First-principles data

[HSE06] (101)-oriented tetragonal La₄YSn₃ surface (space group I4/mcm, tetragonal), film thickness 11.1 Å: calculated band gap = 0.00 eV
[HSE06] GaAl₂N₃, (010) slab, approx. thickness: 14 Å, orientation: {110} (parent cubic basis), substitution: Sc for outermost Al: calculated band gap = 3.23 eV
[HSE06] tetragonal Mn₃B₂ (space group P4/mbm, tetragonal): calculated band gap = 0.00 eV
[r2SCAN] (101)-oriented tetragonal CaRuP surface (space group P4/nmm, tetragonal), film thickness 10.4 Å: calculated band gap = 0.00 eV
[HSE06] cubic Ba₂AuP (space group Fm3̄m, cubic): calculated band gap = 1.03 eV
[HSE06] (100)-oriented orthorhombic PbSn₂Te₃ surface (space group Immm, orthorhombic), film thickness 9.0 Å: calculated band gap = 1.02 eV
[HSE06] cubic CaYIr (space group F4̄3m, cubic): calculated band gap = 0.00 eV
[HSE12s] (110)-oriented tetragonal VRh₃Ga₂ surface (space group P4/mmm, tetragonal), film thickness 6.0 Å: calculated band gap = 0.00 eV
[HSE06] (110)-oriented monoclinic Cs₅F₄Cl surface (space group C2/m, monoclinic), film thickness 8.1 Å: calculated band gap = 5.48 eV
[r2SCAN] tetragonal VFeNiZn₃ (space group I4/mmm, tetragonal) (remark: doubtful): calculated band gap = 0.00 eV
[LDA] orthorhombic VMoSi₂Ge₂ (space group Aem2, orthorhombic): calculated band gap = 0.00 eV
[vdW-DF3-opt1] Pb₄CdTe₅, (100) slab, ~8 Å thick ({322} of the parent cubic lattice): calculated band gap = 0.47 eV
[HSE06] (010)-oriented orthorhombic Sr₂IrAuIn₄ surface (space group Amm2, orthorhombic), film thickness 6.7 Å: calculated band gap = 0.00 eV
[HSE06] CaAu3Zn3, (0001) film, about 10 Å thick (on the ordered crystal's own axes), with Sr for the outermost Ca: calculated band gap = 0.00 eV
[HSE06] wolframite-type scandium tantalate (space group P2/c, monoclinic): calculated band gap = 5.77 eV
[HSE06] triclinic Fe₉Al₇In₅ (space group P1, triclinic): calculated band gap = 0.00 eV
[HSE06] (001)-oriented monoclinic LaRuSn surface (space group C2/m, monoclinic), film thickness 5.0 Å (remark: doubtful): calculated band gap = 0.20 eV
[HSE06] ordered Ba₀.₅Sr₀.₅CuSi, (112̄0) slab, ~8 Å thick: calculated band gap = 0.00 eV
[HISS] BaCa2Mg2Sn2 (space group R-3m), (10-11) surface, 4.3 Å film: calculated band gap = 0.00 eV
[HISS] trigonal InGeS₃ (space group P3̄1m, trigonal), isolated sheet, 2 layers thick: calculated band gap = 2.84 eV
[PBEsol] (010)-oriented monoclinic In₂F₃ surface (space group C2/m, monoclinic), film thickness 8.6 Å: calculated band gap = 1.28 eV
[HSE06] ScGa11Ge6O30 (space group P1): calculated band gap = 4.56 eV
[PBEsol] (110)-oriented tetragonal Fe₃CoPt₄ surface (space group P4/mmm, tetragonal), film thickness 3.8 Å: calculated band gap = 0.00 eV
[HISS] YNb2O6 (space group C2/m), (010) surface, 3.8 Å film: calculated band gap = 0.00 eV